Simulation summary

Formula; System; Functional; Remark; Result
initially bare a-HfO₂ with 10.0 HCl adsorbed per nm²; 1.20 nm² supercell; r²SCAN+rVV10; "a rebuilt layer, which a real surface needn't reach; one patch of a glass that a learned potential made"; "mean Bader charge (added Cl bonded to 1 Hf) -0.65 e; mean Cl-Hf bond length (added Cl bonded to 1 Hf) 2.418 Å"
rearranged OH-bearing amorphous SiO₂ surface at an adsorbed HCl coverage of 4.1 nm⁻²; 1.45 nm² supercell; r²SCAN+rVV10; "a rebuilt layer, which a real surface needn't reach; one patch of a glass that a learned potential made"; "mean Bader charge (added Cl bonded to 1 Si) -0.78 e; mean Cl-Si bond length (added Cl bonded to 1 Si) 2.024 Å"